Q: What does DFT-r2SCAN give for the (010) surface of In2MnZr2S6 in #12 (16.3 Å thick film) (remark: not the ground state)?
A: The electron affinity is 4.47 eV.

Q: What does r²SCAN+D3(BJ) give for ferroelectric LiNbO3 in #161?
A: The theoretical widest gap near the Fermi level is 4.011 eV and the theoretical gap between filled and empty levels is 4.011 eV.
In the lab, it shows an optical gap of 3.72 eV (single crystal, undoped).

Task: estimate the r²SCAN+rVV10 result for the point defect v_Y^× in tetragonal YOCl (24-site supercell).
Answer: theoretical widest gap near the Fermi level 4.152 eV and theoretical gap between filled and empty levels 0.213 eV

Task: estimate the DFT-PBEsol result for CaPd4Sn2 in I4/mcm.
Answer: density of states within about 0.4 eV of the Fermi level 0.402 states/eV per atom, shear modulus (Hill average) 24.58 GPa, Young's modulus (Hill average) 69.04 GPa, elastic constant C11 147.3 GPa, elastic constant C12 96.46 GPa and elastic constant C13 108.3 GPa

Task: estimate the vdW-DF2 result for Ca4PtBiO in I4mm.
Answer: density of states within about 0.4 eV of the Fermi level 0.328 states/eV per atom

Task: estimate the r²SCAN+rVV10 result for the (001) surface of La2NiAu2 in #12 (10.5 Å thick film).
Answer: theoretical band gap 0.00 eV

Task: estimate the DFT-PBEsol result for the point defect v_Y^× (14-fold site) in Y6FeIn2 in #189 (27-atom host supercell, chemical potentials taken from the elemental phases).
Answer: formation energy 2.00 eV

Q: What does DFT-PBEsol give for AuGeP2 in I-42d?
A: The elastic constant C33 is 111.4 GPa, the elastic constant C44 is 20.23 GPa and the Poisson's ratio (Hill average) is 0.413.